Calculated properties

| Formula | System | Functional | Remark | Result |
|---|---|---|---|---|
| (2×1)-reconstructed Si(100) surface with each dimer capped by one OH and one H and all OH on the same side of the row | band of the antisymmetric Mo-O stretch of O bonded to Mo (one mode per cell) at the reacting site after the step O-H* + MoO2Cl2 → O-MoO2Cl* + HCl, 1.2 nm² cell | rev-vdW-DF2 | the product may have lower forms | average bond length for the stretching mode 1.701 Å |
| clean Si0.25Ge0.75(001)-2×1 | band of the Si-H stretch of SiH3 bonded to Si (the lower in wavenumber of 2 such; one mode per cell) at the reacting site after the step Si2H6(g) → Si2H5* + H* (at the two atoms of one dimer (bare Si and bare Si)), 2.5 nm² cell | rev-vdW-DF2 | the product may have lower forms | average bond length for the stretching mode 1.525 Å |
| aminated monoclinic HfO2(001), with 3.8 bridging NH2 and 3.8 bridging OH per nm² | band of the antisymmetric Hf-O stretch of OH bonded to two Hf (mixed with the skeletal bend at Hf bonded to N and six O; 4 modes per cell), 1.1 nm² cell | r²SCAN+rVV10 | - | average bond length for the stretching mode 2.147 Å; Cartesian harmonic force constant k coupling the two atoms along their bond 4.7 eV/Å² |
| hydroxylated alpha-Al$_2$O$_3$ (0001) carrying 15.3 × 10¹⁴ bridging OH/cm² | band of the antisymmetric C-H stretch of CH3 bonded to Si (6 modes per cell) at the reacting site after the step O-H* + SiMe3(NMe2) → O-SiMe3* + HNMe2, 1.4 nm² cell | r²SCAN+rVV10 | the product may have lower forms | average bond length for the stretching mode 1.094 Å; Cartesian harmonic force constant k coupling the two atoms along their bond 30.0 eV/Å² |
| a-SiO$_2$ surface at a coverage of 4.1 OH/nm² | band of the Si-O stretch of OH bonded to Si (mixed with the motion of the slab's own bonds; symmetric Si-O stretch of OH bonded to Si; 4 modes per cell) at the reacting site before the step O-H* + HfCl4 → O-HfCl3* + HCl, 1.5 nm² cell | GGA-PBEsol | one small patch, and a learned potential made the glass | average bond length for the stretching mode 1.628 Å |
| β-Si3N4(0001) with 6.0 NH2 and 6.0 NH per nm² | band of the C-C stretch of CH bonded to two C and Hf (mixed with the bend of CH bonded to two C and Hf; the highest in wavenumber of 3 such; one mode per cell) at the reacting site after the step N-H* + Hf(MeCp)2Me(OMe) → N-Hf(MeCp)2(OMe)* + CH4, 1.5 nm² cell | rev-vdW-DF2 | the product may have lower forms | average bond length for the stretching mode 1.420 Å |
| clean Ru(0001) | band of the antisymmetric C-H stretch of CH3 bonded to Si (2 modes per cell) at the reacting site before the step Cl* + SiMe3* → SiMe3Cl (earlier: SiMe3Cl dissociates at its bond to Cl), 1.0 nm² cell | r²SCAN+rVV10 | - | average bond length for the stretching mode 1.094 Å; Cartesian harmonic force constant k coupling the two atoms along their bond 30.3 eV/Å² |
| diamond (111) slab with every top-layer C capped by a single H | band of the symmetric Si-C stretch of CH3 bonded to Si (one mode per cell) at the reacting site after the step C-H* + SiMe3(NMe2) → C-SiMe3* + HNMe2, 0.9 nm² cell | rev-vdW-DF2 | the product may have lower forms | average bond length for the stretching mode 1.910 Å |
| AlN(10-10), with one F on each top Al and one H on each top N | band of the N-H stretch of weakly hydrogen-bonded NH bonded to three Al (6 modes per cell), 0.9 nm² cell | GGA-PBEsol | - | average bond length for the stretching mode 1.039 Å |
| clean Si0.75Ge0.25(001)-2×1 | band of the Si-Si stretch of SiH2 bonded to Si (one mode per cell) at the reacting site after the step Si2H6(g) → Si2H5* + H* (at the two atoms of one dimer (bare Si and bare Si)), 2.4 nm² cell | rev-vdW-DF2 | the product may have lower forms | average bond length for the stretching mode 2.360 Å |
| clean Si0.5Ge0.5(001)-2×1 | band of the symmetric Ge-H stretch of GeH3 bonded to Si (one mode per cell) at the reacting site after the step GeH4(g) → GeH3* + H* (at the two atoms of one dimer (bare Si and bare Si)), 2.5 nm² cell | rev-vdW-DF2 | the product may have lower forms | average bond length for the stretching mode 1.545 Å |
| (2×1)-reconstructed Ge(100) surface with each dimer capped by one OH and one H and all OH on the same side of the row | band of the antisymmetric Mo-O stretch of O bonded to Mo (mixed with the bend of OH bonded to Ge; one mode per cell) at the reacting site after the step O-H* + MoO2Cl2 → O-MoO2Cl* + HCl, 1.3 nm² cell | GGA-PBEsol | the product may have lower forms | average bond length for the stretching mode 1.706 Å |